[HSE06] NaCu3Te2 (R3m, no. 160): calculated least direct gap = 1.06 eV, calculated band gap with spin-orbit coupling = 0.84 eV
[r2SCAN+rVV10] B12OS (R3m): shear modulus = 186 GPa, Young's modulus = 435 GPa
[r2SCAN+D4] bismuth selenide (C2/m, no. 12): density = 7.21 g/cm³, energy above competing phases = 31 meV/atom; vs experiment: Bi2Se3 (tetradymite, R-3m): density = 7.51 g/cm³
[r2SCAN+rVV10] TaC2O6 (P-3, no. 147): formation energy = -1.94 eV/atom
[r2SCAN+U] LiBeTiF7 (Cm, no. 8): volume = 13.3 Å³/atom
[r2SCAN+U] NaCa6Ni3O12 (C2, no. 5): volume = 11.4 Å³/atom
[r2SCAN] Gd7Ni4Sb7 (R3, no. 146): bulk modulus = 79 GPa
[r2SCAN] Si2B2O7 (C2/m, no. 12): net magnetic moment = 0.00 μB/atom